{"formula": "BaPdRuSiGe", "sg": "C222", "case": "2/2 superlattice", "xc": "r2SCAN", "mean nearest-neighbour (NN) distance of silicon for a coordination number of 4 [Å]": 2.377}
{"formula": "YNi2SiGe", "sg": "Pma2", "case": "2/2 superlattice", "xc": "r2SCAN", "mean nearest-neighbour (NN) distance of silicon for a coordination number of 4 [Å]": 2.301}